DFT results

formula; symmetry; system; functional; remark; result
V5Ge; Cmmm, orthorhombic; (0 1 0)-oriented surface, thickness t = 18.4 Å; DFT (PBEsol); -; average DOS within approximately ±0.2 eV of the Fermi level 1.086 states/eV per atom
La2Ni2O5; C2/c; S substituting for O (4-fold site), 1 in 20; HSE06 hybrid DFT; -; "computed largest energy gap near the Fermi level 2.533 eV; computed occupied-unoccupied gap 2.533 eV; total spin moment m_s of the cell 8 μ_B; maximum site-projected spin moment 1.701 μ_B"
Ga3In4Sb7; Imm2, orthorhombic; Al substituting for In (site 1 of 4), 1-in-8 replacement; HISS; -; "computed largest energy gap near the Fermi level 0.884 eV; computed occupied-unoccupied gap 0.884 eV"
MoNbV2S8; Imm2, orthorhombic; Hf substituting for vanadium, 1-in-4 replacement; rVV10; -; "lattice parameter along the a axis 3.312 Å; b-axis length 24.23 Å; c-axis lattice parameter 5.739 Å; average nearest-neighbor distance at the 6-coordinate dopant site 2.524 Å; atomic volume change ΔΩ/Ω_0 2.994 %"
Pb3MgS3Se; R3m, rhombohedral; neutral Pb vacancy (site 2 of 3), 32-atom cell, μ_i = μ_i(pure element); DFT (PBEsol); -; formation enthalpy 2.09 eV
MgHf2Zr2N5; Cm; -; MACE-MPA-0 (machine-learned potential); -; formation energy from the elements -1.67 eV atom⁻¹
Hg3AgPd3; C2/m, monoclinic; -; WC; doubtful: it includes the strain energy of another functional's geometry; formation energy from the elements -0.36 eV atom⁻¹
Co2IrW; -; (010) film, ~9 Å thick ({10-10} of the parent hexagonal lattice), outermost Ir replaced by Rh; HSE06 hybrid DFT; -; "average DOS within approximately ±0.2 eV of the Fermi level 0.424 states/eV per atom; spin polarization ratio near the Fermi energy -20.36 %; maximum site-projected spin moment 1.819 μ_B"
V3SrO8; C2/m, monoclinic; (1 1 0)-oriented surface, thickness t = 14.0 Å; HSE06 hybrid DFT; -; computed bandgap 2.42 eV
CoPt2; I41/amd; (001) surface, 5.7 Å film; PBEsol+SOC; -; "average DOS within approximately ±0.2 eV of the Fermi level 1.749 states/eV per atom; maximum site-projected spin moment 2.067 μ_B; max. abs. orbital moment on a single atom 0.145 μ_B"
Ti4CP2N; P-3m1, trigonal; -; HSE06 hybrid DFT; -; computed bandgap 0.00 eV
Y2Ba2O5; C2/m, monoclinic; (0 1 0)-oriented surface, thickness t = 4.3 Å; DFT (PBEsol); -; CBM depth below vacuum 1.07 eV
MnHfAs2O8; I-4m2; neutral As vacancy (site 2 of 2), 36-atom cell; r2SCAN meta-GGA; "not the ground state; doubtful"; "total spin moment m_s of the cell 10 μ_B; maximum site-projected spin moment 4.139 μ_B"
Al3Cu2Ba; Cmcm, orthorhombic; neutral Cu vacancy, 24-atom supercell; optPBE-vdW; -; average DOS within approximately ±0.4 eV of the Fermi level 0.341 states/eV per atom
PuSrO4; R-3m, rhombohedral; S substituting for O (4-fold site), 1-in-16 replacement; DFT (PBEsol); doubtful; c-axis lattice parameter 18.89 Å
antimony oxysulfide; Cmc21, orthorhombic; -; HISS+SOC; -; computed bandgap 1.23 eV